{"formula": "Rb2RuSF4", "sg": "P4/mmm", "xc": "r²SCAN+rVV10", "cohesive energy [eV atom⁻¹]": 3.94}